Relaxed structures from a DFT study of these cases:
- cleavage on the (211) plane of CoSi2 (Fm-3m); fluorite-type structure
- the (211) surface of CoSi2 (Fm-3m); fluorite-type structure, cut between atomic planes 1.08 Å apart, with Co and Si outermost on both sides

They can include metastable forms, forms that only their symmetry keeps from distorting, and reference structures, such as a clean host or a free molecule. Many lattices were held, and may come from another functional. Learned potentials proposed many of the starting structures, and made any amorphous part.

A slab (15 Co and 30 Si atoms), relaxed in r2SCAN with the first 9 atoms held:
45
Lattice="3.7567 0 0 0 9.2019 0 0 0 27.7" pbc="T T F"
Si 1.878 3.834 12.757
Co 1.878 6.135 12.757
Si 1.878 8.435 12.757
Si 0 0.767 13.841
Co 0 3.067 13.841
Si 0 5.368 13.841
Co 1.878 0 14.926
Si 1.878 2.3 14.926
Si 1.878 6.901 14.926
Co 1.878 6.122 6.273
Si 1.878 8.379 6.329
Si 1.878 3.847 6.439
Si 0 0.735 7.26
Co 0 3.013 7.324
Si 0 5.377 7.316
Si 1.878 2.273 8.445
Si 1.878 6.881 8.398
Co 1.878 9.188 8.426
Si 0 3.835 9.468
Co 0 6.136 9.489
Si 0 8.45 9.524
Si 1.878 0.761 10.597
Co 1.878 3.076 10.581
Si 1.878 5.367 10.581
Co 0 0.002 11.687
Si 0 2.3 11.673
Si 0 6.899 11.666
Si 0 3.834 16.01
Co 0 6.133 15.996
Si 0 8.437 16.017
Si 1.878 0.767 17.102
Co 1.878 3.059 17.101
Si 1.878 5.374 17.086
Si 0 2.3 18.215
Si 0 6.887 18.158
Co 0 9.2 18.194
Si 1.878 3.862 19.238
Co 1.878 6.149 19.256
Si 1.878 8.455 19.285
Si 0 0.758 20.367
Co 0 3.121 20.358
Si 0 5.399 20.422
Si 1.878 2.288 21.243
Co 1.878 0.013 21.41
Si 1.878 6.958 21.354

A slab (15 Co and 30 Si atoms), relaxed in r2SCAN with the first 12 atoms held:
45
Lattice="3.7567 0 0 0 9.2019 0 0 0 28.8" pbc="T T F"
Si 1.878 3.834 12.757
Co 1.878 6.135 12.757
Si 1.878 8.435 12.757
Si 0 0.767 13.841
Co 0 3.067 13.841
Si 0 5.368 13.841
Co 1.878 0 14.926
Si 1.878 2.3 14.926
Si 1.878 6.901 14.926
Si 0 3.834 16.01
Co 0 6.135 16.01
Si 0 8.435 16.01
Co 1.878 6.214 6.412
Si 1.878 3.976 6.46
Co 0 3.104 7.336
Si 0 0.816 7.421
Si 0 5.408 7.359
Si 1.878 2.29 8.407
Co 1.878 9.181 8.366
Si 1.878 6.932 8.493
Si 0 3.848 9.494
Co 0 6.146 9.548
Si 0 8.451 9.504
Si 1.878 0.751 10.55
Co 1.878 3.064 10.572
Si 1.878 5.359 10.595
Co 0 0.014 11.669
Si 0 2.302 11.668
Si 0 6.917 11.705
Si 1.878 0.769 17.087
Co 1.878 3.06 17.088
Si 1.878 5.364 17.096
Si 0 2.311 18.192
Si 0 6.893 18.182
Co 0 9.198 18.185
Si 1.878 3.821 19.233
Co 1.878 6.126 19.285
Si 1.878 8.45 19.254
Si 0 0.797 20.336
Co 0 3.098 20.371
Si 0 5.331 20.355
Si 1.878 2.255 21.326
Si 1.878 6.966 21.328
Co 1.878 9.191 21.445
Si 0 8.407 22.317

A slab (15 Co and 30 Si atoms), relaxed in r2SCAN with the first 12 atoms held:
45
Lattice="3.7567 0 0 0 9.2019 0 0 0 28.8" pbc="T T F"
Si 1.878 3.834 12.757
Co 1.878 6.135 12.757
Si 1.878 8.435 12.757
Si 0 0.767 13.841
Co 0 3.067 13.841
Si 0 5.368 13.841
Co 1.878 0 14.926
Si 1.878 2.3 14.926
Si 1.878 6.901 14.926
Si 0 3.834 16.01
Co 0 6.135 16.01
Si 0 8.435 16.01
Co 1.878 6.054 6.316
Si 1.878 8.268 6.351
Si 0 0.679 7.292
Co 0 3.013 7.326
Si 0 5.343 7.348
Si 1.878 2.265 8.377
Si 1.878 6.813 8.416
Co 1.878 9.125 8.423
Si 0 3.796 9.447
Co 0 6.102 9.516
Si 0 8.422 9.527
Si 1.878 0.759 10.563
Co 1.878 3.06 10.551
Si 1.878 5.35 10.611
Co 0 0.008 11.679
Si 0 2.302 11.665
Si 0 6.896 11.671
Si 1.878 0.77 17.097
Co 1.878 3.06 17.065
Si 1.878 5.381 17.121
Co 0 0.007 18.201
Si 0 2.319 18.197
Si 0 6.901 18.183
Si 1.878 3.853 19.199
Co 1.878 6.161 19.306
Si 1.878 8.497 19.304
Co 0 3.194 20.3
Si 0 0.834 20.37
Si 0 5.497 20.588
Co 1.878 0.103 21.425
Si 1.878 2.413 21.433
Si 1.878 7.023 21.381
Si 0 3.815 22.508

A slab (15 Co and 30 Si atoms), relaxed in r2SCAN with the first 12 atoms held:
45
Lattice="3.7567 0 0 0 9.2019 0 0 0 28.8" pbc="T T F"
Si 1.879 3.834 12.757
Co 1.879 6.135 12.757
Si 1.879 8.435 12.757
Si 0 0.767 13.841
Co 0 3.067 13.841
Si 0 5.368 13.841
Co 1.879 0 14.926
Si 1.879 2.3 14.926
Si 1.879 6.901 14.926
Si 0 3.834 16.01
Co 0 6.135 16.01
Si 0 8.435 16.01
Si 1.879 8.484 6.227
Si 0 5.349 7.189
Si 0 0.73 7.262
Co 0 3.059 7.459
Si 1.879 2.205 8.33
Si 1.879 6.896 8.258
Co 1.879 4.619 8.412
Co 1.879 9.117 8.435
Co 0 6.075 9.444
Si 0 8.419 9.525
Si 0 3.749 9.565
Si 1.879 0.762 10.563
Co 1.879 3.085 10.558
Si 1.879 5.409 10.644
Si 0 6.901 11.645
Co 0 0.005 11.678
Si 0 2.29 11.675
Si 1.879 0.758 17.102
Co 1.879 3.048 17.115
Si 1.879 5.356 17.062
Co 0 0 18.201
Si 0 2.299 18.221
Si 0 6.905 18.159
Co 1.879 6.139 19.214
Si 1.879 3.853 19.26
Si 1.879 8.436 19.269
Si 0 5.365 20.334
Si 0 0.748 20.368
Co 0 3.082 20.379
Si 1.879 2.237 21.222
Si 1.879 6.895 21.352
Co 1.879 9.175 21.407
Si 0 6.183 22.66

A slab (15 Co and 30 Si atoms), relaxed in r2SCAN with the first 9 atoms held:
45
Lattice="3.7567 0 0 0 9.2019 0 0 0 27.7" pbc="T T F"
Si 1.878 3.834 12.756
Co 1.878 6.134 12.756
Si 1.878 8.435 12.756
Si 0 0.766 13.841
Co 0 3.067 13.841
Si 0 5.367 13.841
Co 1.878 0 14.925
Si 1.878 2.3 14.925
Si 1.878 6.901 14.925
Si 1.868 4.307 6.474
Co 1.869 6.71 6.549
Si 3.748 8.139 6.47
Si 3.749 1.106 7.254
Co 3.744 3.331 7.318
Si 3.747 5.625 7.402
Co 1.872 9.129 8.136
Si 1.869 2.365 8.345
Si 1.871 6.928 8.705
Si 3.75 3.867 9.542
Si 3.751 8.496 9.458
Co 3.749 6.153 9.643
Si 1.874 0.737 10.481
Co 1.872 3.008 10.553
Si 1.872 5.299 10.64
Co 3.753 0.013 11.619
Si 3.752 2.303 11.683
Si 3.756 6.928 11.761
Si 0.001 8.407 15.92
Si 0.005 3.83 16
Co 0.003 6.12 16.064
Si 1.887 0.837 17.041
Co 1.885 3.127 17.131
Si 1.883 5.397 17.202
Co 0.011 9.186 18.035
Si 0.008 2.269 18.143
Si 0.009 6.841 18.223
Si 1.889 8.409 18.972
Si 1.889 3.77 19.34
Co 1.888 6.208 19.545
Si 0.015 0.508 20.277
Co 0.013 2.802 20.369
Si 0.01 5.028 20.43
Co 1.897 8.624 21.126
Si 1.892 1.825 21.21
Si 0.016 7.197 21.209
